At the r²SCAN level, a complex of a substitutional boron impurity at the gallium site and a vacant gallium site in GaN (charge -3, C1 symmetry, atom: the defect's B, with 4 N as neighbours) (remark: the defect has a further local mode, which wasn't calculated; further local modes may be missing) shows an ω$_E$ (stiffest axis, all other atoms clamped) of 768 cm^-1, a ν̃_E (intermediate-stiffness axis, all other atoms fixed) of 571 cm^-1 and an Einstein wavenumber along the softest principal axis (all other atoms fixed) of 532 cm^-1. According to PBEsol on HSE06 geometries, Co on In's site in bixbyite In2O3 (Ia-3) (charge 0, spin 2, on the In site with 6 O at a mean 2.18 Å, about S6 symmetry, nucleus: In with 6 O at 2.13 to 2.24 Å, 3.81 Å from the atom with the most spin, mean of 6 alike) (remark: the isotropic part lacks core polarization) has a Fermi contact hyperfine parameter a of ¹¹⁵In of 4.63 MHz and a ¹¹⁵In dipolar hyperfine coupling T (A∥ = A$_{iso}$ + 2T) of 0.86 MHz. According to optB88-vdW//rev-vdW-DF2, the rearrangement of adsorbed Ta(CH$_3$O)$_3$(NH) to adsorbed Ta(CH$_3$OH)(CH$_3$O)$_2$N on the N-terminated (10$\bar{1}$1) surface of ε-TaN (remark: this method puts whole depositions too far uphill) has a reaction energy for separately adsorbed reactants and products of 0.83 eV. According to r2SCAN+rVV10, hexamethyldisilazane adsorbed on pristine Mo(110) (1.12 nm² surface unit cell) has a dipole moment change per cell upon adsorption (positive end outward = positive) of 0.85 e Å, a ΔWF upon adsorption of -1.41 eV, a ZPE correction to the adsorption energy of -0.03 eV and a ΔS$_{ads}$ (harmonic, 250 °C, 1 bar) of -220 J/(mol K).